Simulation summary

| Formula | Case | Theory | Remark | Net s spin on the atom (in its PAW sphere) [electrons] | Net p spin on the atom (in its PAW sphere) [electrons] | Net d spin on the atom (in its PAW sphere) [electrons] |
|---|---|---|---|---|---|---|
| a-InGaZnO4 | Zn atom (neighbours O at 1.92 and 2.00 Å; nearest metal Zn at 2.74 Å; 1.84 Å from the defect) with the most spin in its sphere at an O vacancy (charge +1; the missing O was bonded to 1 Ga and 2 Zn; nearest metals Zn at 1.8 Å, Zn at 2.6 Å, Ga at 3.5 Å, Zn at 3.6 Å and Zn at 3.6 Å) | HSE06 on r²SCAN geometries | a learned potential made the glass; it may ionize in a larger cell; this form is never the stable one in HSE06 | 0.167 | 0.063 | 0.001 |